With vdW-DF3-opt2, we obtain for SSb (P3̄m1) (-0.5% biaxial strain in the (0001) plane) a total energy per atom referenced to zero strain of 0.364 meV per atom and a mean biaxial stress (tension positive) of -0.454 GPa.
Calculations on BaRh₃Sn₂ intermetallic (P6/mmm) (-3% biaxial strain in the (11-20) plane, other dimensions held) with LDA yield an average DOS within approximately ±0.2 eV of the Fermi level of 0.314 states/eV per atom.
Calculations on Ba₄AgAu₂Bi intermetallic (R3̄m) with PET-OMat-S (machine-learned potential) yield a C44 of 12.30 GPa, a ν (Hill average) of 0.321, a polycrystalline P-wave velocity of 2.244 km/s, a vt (polycrystal) of 1.153 km/s and a Debye temperature (elastic) of 116.2 K.
Calculations on LuBiAl₂O₆ (lutetium bismuth aluminum oxide) (P4/mmm) with r2SCAN yield an E_form of -2.79 eV/atom.
Calculations on Nb5Pb (Cmmm) (+2.4% shear strain between [001] and [100]) with WC yield a calculated band gap Eg of 0.00 eV.
With PET-OMat-S (machine-learned potential), we obtain for HfWN (hafnium tungsten nitride) (P4/nmm) an E_form of -1.13 eV/atom.
Calculations on In2AlGaSe6 (P1) (+2.25% uniaxial strain along [001]) with PBEsol0 yield a calculated band gap Eg of 2.52 eV.
Calculations on Ti5FeSn2O (Cm) with PBEsol yield an average DOS within approximately ±0.2 eV of the Fermi level of 0.904 states/eV per atom, a degree of spin polarisation around EF of -4.52 % and a largest local magnetic moment (spin contribution) of 2.191 μB.